DFT results

* V_O–NH complex near the HfO₂/Si(001) interface, located 0.3 Å into the amorphous HfO₂ film from interface 1, the upper (001) silicon surface: HSE06 hybrid DFT (remark: one site in one model; the passivant doesn't stay bonded at the defect; its rebonding leaves an atom further out short of a bond; this method missed its lab check) isotropic part of the 29Si hyperfine tensor at the atom with the largest spin, charge state -1 -263.4 MHz
* non-crystalline Zn₂SiO₄, reaction Zn-O + HCl → Zn-Cl + H-O of one molecule with one Zn-O bond, one representative 1.87 Å bond, the attacked zinc having 4 O neighbours and the leaving O having 1 Si and 2 Zn neighbours at 111° and 127° from the bond, in the reacted configuration: r2SCAN+rVV10 (remark: a learned potential made the glass; other bonds change too; the molecule falls apart with no barrier; the attacked bond doesn't fully break) internuclear distance r between the attacked zinc and the leaving oxygen 2.04 Å, d(Zn–Cl) between the attacked atom and the Cl from the molecule 2.61 Å, d(Cl_molecule–H_transferred) 3.55 Å, leaving O–transferred H separation 1.10 Å
* a-In–Ga–Zn–O with cation ratio In:Ga:Zn = 2:1:3, O atom (bonded to 1 In and 3 Zn; 2.64 Å from the defect) at interstitial H (charge -1; as H on metal; nearest metals Ga at 1.6 Å, Zn at 1.9 Å, Zn at 3.1 Å, In at 3.2 Å and In at 3.3 Å): r2SCAN meta-GGA (remark: not checked against measurements; a learned potential made the glass; usually not the lowest form at this charge; includes a lasting rearrangement of the glass; without the cell's charged background, about 0.2 eV higher per unit of positive charge; with the core hole its sign may differ) initial-state O 1s core-level shift (CLS) from the mean O binding energy in the defect-free film 0.15 eV, initial-state ΔBE(O 1s) vs. the same atom without the defect 0.22 eV
* 4H-SiC, interstitial platinum atom (Ptᵢ), 4H, charge q = 0, n_def = 1 × 10²⁰ cm⁻³: HSE06 (partly with r2SCAN force constants) + T-matrix and Boltzmann transport (remark: the same calculation in r2SCAN missed its lab check; from a small supercell, whose images affect the defect strongly) lattice thermal conductivity perpendicular to the c axis at 300 K 98.4 W/(m K), lattice thermal conductivity along the c axis at 300 K 99.1 W/(m K)
* amorphous In-Ga-Zn oxide (In:Ga:Zn = 2:3:1), Ga atom (bonded to 4 O at 1.83 to 1.88 Å) (the lower in coupling of 2 such), defect-free, quenched sample 5: LAK on r2SCAN geometries (remark: such values missed their lab check; a learned potential made the glass) gallium-71 quadrupolar coupling C_Q -15.0 MHz
* hydrogen-passivated Si(100)-2×1 surface with one H bonded to each dimer Si atom, reaction Si-H* + Mg(EtCp)2 → Si-Mg(EtCp)* + EtCpH (ligand exchange on a hydrogen-ended surface), computational cell spanning 1.18 nm^2: HSE06-D3(BJ)//r2SCAN+rVV10 (remark: its k-points omit Γ, so the gap may be too wide) calculated E_LUMO − E_HOMO of the thin slab before the step (surface states counted) 2.12 eV, vacuum-aligned highest occupied eigenvalue of the initial slab -5.50 eV, slab ε_LUMO referenced to the vacuum level (before reaction) -3.38 eV, calculated thin-slab E_g at the TS including surface states 2.10 eV, calculated electronic gap of the thin slab model with its surface states following the reaction and release of any volatile product 2.13 eV, highest occupied orbital energy E_HOMO of the reacted slab (vacuum level at zero, any gaseous product desorbed) -5.16 eV
* uncoated beta-Ga₂O₃(010), ordered monolayer of the sulfonic acid C6H6O3S (R-SO3H → RSO3* + H*, R = phenyl, H* on a surface anion), 2.91 molecules/nm², 2 per cell: r2SCAN+rVV10 on rev-vdW-DF2 geometries (remark: not checked against measurements; the uncoated surface has a lower, rebuilt form) energy change per molecule on reaction of the gas with the uncoated surface (negative if energy is released) -3.49 eV
* the reactant complex of the gas-phase protolysis MnCp2 + CH3C(O)OH → Mn(CH3C(O)O)Cp + CpH, sextet: ωB97X-D3(BJ) Hirshfeld fragment charge (first reactant) -0.14 e, summed atomic spin populations Σρ_spin of the reactant 1 fragment 4.94
* Cu(100) (clean surface), C atom (in C6H16NSi; bonded to 3 H and C; one of 4 alike) of reacted SiH3(NiPr2) (split into C6H16NSi (on Cu) and H (on Cu)), surface coverage 0.99 nm⁻²: RPBE ΔSCF on r2SCAN+rVV10 geometries (remark: its lab check passed, but had no case like this; other products may be lower; the hole is probably overscreened in this small cell; a charge-transfer final state, so the main line may lie higher) C 1s binding energy (referenced to the Fermi level, calibrated to one measured line) 285.10 eV
* SiCl₃(ads) → SiCl₂(ads) + Cl(ads) on Ti₅Si₃(0001) with mixed Si/Ti termination: harmonic transition-state theory on rev-vdW-DF2 (remark: this method missed its lab check on barriers; the program warned about an electronic state; the barrier may be too low, as DFT didn't follow the whole path) log10 of the forward rate coefficient in s⁻¹ at 200 °C 6.3, log10 of the forward rate coefficient in s⁻¹ at 300 °C 7.5, log10 of the forward rate coefficient in s⁻¹ at 400 °C 8.3, log10 of the reverse rate constant in s⁻¹ at 300 °C, per site at unit coverages -5.4
* short-circuited TiN(111)/Al₀.₈₆B₀.₁₄N(0001)/TiN(111) capacitor with a wurtzite film and Ti-terminated electrodes, 8-cation-layer film, minority cations ordered in zigzag chains, rocksalt TiN electrodes strained to the film lattice, monodomain: TASK on r2SCAN+rVV10 geometries (remark: not checked against measurements; an interface reacted) out-of-plane electric field E_film (negative if opposed to the polarization P) 3.5 MV/cm
* XeF₂ adsorbed on an α-cristobalite SiO₂(101) slab carrying 4.9 F per nm², non-dissociative adsorption, θ = 0.61 nm⁻²: HSE06-D3//r2SCAN+rVV10 (remark: not checked against measurements) binding energy to the surface (negative if bound) -0.34 eV
* bixbyite In₂O₃ (Ia3̄), interstitial sodium atom (Naᵢ), +1 charge state, 1 × 10²⁰ defects per cm³, excluding phonon scattering by free carriers: r2SCAN + T-matrix and Boltzmann transport (remark: this method missed its lab check on dopants that give free carriers; the defect's scattering is probably a little low) lattice contribution to the thermal conductivity at 200 K 20.3 W/(m K), lattice contribution to the thermal conductivity at 400 K 9.08 W/(m K), lattice contribution to the thermal conductivity at 600 K 6.10 W/(m K)
* the aqueous cleavage of the Si-C bond of Si(OH)F2-CH3 (a cluster model of a low-k organosilicate) by HF with H3O⁺, 3 further explicit waters, etchant at 1 mol/L, its parts already together, an alternative to the lowest path found, associative path: ωB97M-V/C-PCM//B3LYP-D4 (remark: this method missed its lab check) Δ‡G at 25 °C (greatest increase from the reactants or any preceding local minimum) 159.2 kJ/mol
* a-In–Ga–Zn–O with cation ratio In:Ga:Zn = 1:2:1, O atom (bonded to 2 In and 1 Ga; 3.81 Å from the defect) at an O vacancy holding one H (charge -1; as H on metal; the missing O was bonded to 1 In and 2 Ga; nearest metals Ga at 1.9 Å, In at 2.0 Å, Ga at 2.5 Å, Zn at 2.7 Å and In at 3.1 Å): r2SCAN meta-GGA (remark: such values missed their lab check; a learned potential made the glass; metals trap two of the electrons, and in HSE06 such forms are almost never as stable as charge +1; includes a lasting rearrangement of the glass) ¹⁷O quadrupole coupling C_Q (eQV_zz/h) 5.17 MHz, electric-field-gradient (EFG) asymmetry η 0.30
* polar o-Hf₀.₅Zr₀.₅O₂ co-doped on the cation sublattice with Ge (6.25%) and Ti (6.25%), fully relaxed at zero stress, one Hf₁₄Zr₁₄Ge₂Ti₂O₆₄ special quasirandom structure, uniform switching path that exchanges the polar and spacer layers: GGA-PBEsol (remark: not checked against measurements) energy offset of the reversed-polarization state from the starting state, without dopant migration -1.5 meV per formula unit, spontaneous polarization P_s (half the switched charge along c) 42.8 μC/cm2
* GaN, iron–zinc complex (Fe_Ga–Zn_Ga), ground-state structure at each charge state q: r2SCAN meta-GGA (remark: not checked against measurements) relaxation volume in charge state -1 with the Fermi level at the valence band maximum 2.4 Å³, relaxation volume of the defect with charge -1, electron chemical potential at the CBM -3.3 Å³, strain derivative of the defect formation energy, dE_f/dε, for biaxial tension in the (001) plane, q = -1, E_F at the VBM -23 meV/%, strain derivative of the defect formation energy under uniaxial tension along [100], charge state -1, Fermi level at the VBM -8 meV/%
* gas-phase protolysis Pt(CH3)2(cod) + HN(CH3)2 → Pt(N(CH3)2)(CH3)(cod) + CH4, cod: 1,5-cyclooctadiene: transition-state theory with Eckart tunneling on PBE0-D3(BJ)//ωB97X-D3(BJ) (remark: the same calculation in ωB97M-V missed its lab check on rates) log10 k_HPL at 100 °C (k in cm³/molecule/s) -35.5, log10 k_HPL at 200 °C (k in cm³/molecule/s) -31.5, log10 k_HPL at 300 °C (k in cm³/molecule/s) -28.8, log10 k_HPL at 400 °C (k in cm³/molecule/s) -26.8
* a shorted capacitor of wurtzite Al0.67Sc0.33N (0001) on Pt(111) and under Pd(111), 8 cation planes thick, ordered alloy with zigzag chains of the rarer cation, fcc Pt and fcc Pd strained to fit the film, abrupt single-domain model, polarized toward the top interface: r2SCAN+rVV10 (remark: not checked against measurements) out-of-plane electric field E_film (negative if opposed to the polarization P) -0.1 MV/cm
* H_i close to the Si(111)–SiO₂ boundary, interface 1, depth 0.1 Å (a-SiO₂), coordinated by 2 Si at charge +1 and by 1 Si at charge -1, E_F = Si VBM, H₂ reference molecules: HSE06 hybrid DFT (remark: one site in one model; its rebonding leaves an atom further out short of a bond; not checked against measurements) formation energy, charge state -1 1.56 eV
* ordered In₀.₂₅Al₀.₇₅P (P4̄3m), palladium substituting for aluminum (Pd_Al), alloy with an ordered atomic arrangement: DD-RSH-CAM full width at half maximum of the emission band at 300 K for electron capture at charge 0 0.28 eV
* a-In-Zn-O (cation ratio In:Zn = 2:1), O atom (neighbours Zn at 2.00 Å (which has 4 O), Zn at 2.02 Å (5 O), In at 2.11 Å (6 O), In at 2.19 Å (6 O)), no defects, quench #1, broadening = 1 eV, energy calibrated to expt. ZnO peak: LAK with a full core hole on r2SCAN geometries (remark: such values missed their lab check; a learned potential made the glass) O K-edge XANES onset energy at σ = 0.25 Mb 531.46 eV, center of gravity of the O K-edge absorption from 528 to 548 eV 538.44 eV, X-ray absorption peak energy E_p (O K edge, 1st of 3 peaks) 532.7 eV, E_peak (O K-edge XAS, 2nd of 3 peaks) 536.4 eV, energy position of peak 3 of 3 in the O K-edge absorption spectrum 540.1 eV
* a-In–Ga–Zn–O with cation ratio In:Ga:Zn = 3:2:1, O atom (bonded to 2 In and 1 Ga at 1.88 to 2.15 Å), non-defective cell, melt-quench realization 5: r2SCAN with semicore states (remark: such values missed their lab check; a learned potential made the glass) ¹⁷O quadrupole coupling C_Q (eQV_zz/h) 5.62 MHz
* monoclinic (P21/c) HfO2 with Sn on 6.25% of the cation sites, clamped to the polar phase's (111) plane at -2% biaxial strain, in its own lowest orientation, one quasi-random Hf30Sn2O64 cell: r2SCAN meta-GGA (remark: not checked against measurements; the monoclinic phase is strongly distorted) relative energy with respect to the ferroelectric Pca2_1 film -19.1 meV per formula unit